Crystal	System	Functional	Remark	Result
interfacial Pd at coincident Cu(111)/w-AlN(000-1) (N-terminated)	one solute atom per 0.72 nm², matched at 13:9 surface cells, rotated by 13.9°, AlN strained by -2.2% and -2.2%	r²SCAN	this method missed its lab check; an idealized interface, with no sites tried inside the AlN; the cell's two interfaces act on each other across the thin layer; the fracture surfaces are metastable; the conductor would break within itself first; includes a transfer of charge that parted faces wouldn't have	ΔW<sub>sep</sub> per solute atom (Rice-Wang), solute on the AlN fracture surface, negative for embrittlement 0.44 eV; ΔW<sub>sep</sub> (solute on the AlN fracture surface) 0.10 J/m²
Mn substituting for Al at the Σ3 (111)[1-10] symmetric tilt grain boundary in CsCl-type RuAl	one solute atom per 0.62 nm²	r²SCAN	not checked against measurements; the fracture surfaces are metastable	Rice-Wang ΔW<sub>sep</sub> per solute, most favorable free-surface site on either side of the fracture (< 0 embrittling) -0.30 eV; ΔW<sub>sep</sub> (solute at its lowest-energy fracture-surface site) -0.08 J/m²; E<sub>seg</sub>^FS (substitutional in bulk RuAl → lowest-energy site on either fracture surface, negative = bound) -0.30 eV
Cl replacing Al at the coincidence-site interface joining the (111) face of Al$_{3}$Sc to the N-terminated (000$\bar{1}$) face of wurtzite AlN	area per solute 1.16 nm², supercell with 4:13 surface cells, rotation angle 13.9°, in-plane strains in AlN of 3.2% and 3.2%	r²SCAN	this method missed its lab check; an idealized interface, with no sites tried inside the AlN; the conductor would break within itself first; the fracture surfaces are metastable; includes a transfer of charge that parted faces wouldn't have	ΔW<sub>sep</sub> per solute atom (Rice-Wang), solute on the AlN fracture surface, negative for embrittlement -0.15 eV; ΔW<sub>sep</sub> (solute on the AlN fracture surface) -0.02 J/m²
Hf solute at the Σ5(210)[001] STGB in bcc Mo	one solute atom per 0.89 nm²	RPBE	only its sign in r2SCAN was checked against measurements	Rice-Wang ΔW<sub>sep</sub> per solute, most favorable free-surface site on either side of the fracture (< 0 embrittling) -0.24 eV
In at the Rh(111)/β-Si<sub>3</sub>N<sub>4</sub>(0001) coincidence interface	one solute atom per 1.56 nm², matched at 25:3 surface cells, rotated by 30°, Si3N4 strained by 2% and 2%	RPBE	the same calculation in r2SCAN missed its lab check; an idealized interface, with no sites tried inside the Si3N4; the fracture surfaces are metastable	Rice-Wang strengthening energy per solute atom (positive = strengthening, negative = embrittling), solute remaining on the Rh surface -0.57 eV
Ni substituting for Ir at the Σ5 (310)[001] symmetric tilt grain boundary in CsCl-type IrAl	one solute atom per 0.85 nm²	PBEsol	not checked against measurements	Rice-Wang ΔW<sub>sep</sub> per solute, no solute migration to a better surface site after cleavage (< 0 embrittling) -0.02 eV
P at the fcc Cu Σ9 (114)[1-10] symmetric tilt GB	one solute atom per 1.08 nm²	r²SCAN	only its sign was checked against measurements; the fracture surfaces are metastable	Rice-Wang ΔW<sub>sep</sub> per solute, no solute migration to a better surface site after cleavage (< 0 embrittling) -0.60 eV; work of separation with solute minus that without, per area (solute not moved to another surface site after cleavage) -0.09 J/m²
coherent Ir(111)/Ru(0001) interface doped with Mg	one solute atom per 0.77 nm², matched at 1:1 surface cells, rotated by 0°, Ru strained by 0.5% and 0.5%	r²SCAN	this method missed its lab check; an idealized interface, with no sites tried inside the Ru; the conductor would break within itself first	Rice-Wang strengthening energy per solute atom (positive = strengthening, negative = embrittling), solute remaining on the Ru surface 0.05 eV; segregation-induced change in ideal work of fracture per unit area, solute ending up on the Ru fracture surface 0.01 J/m²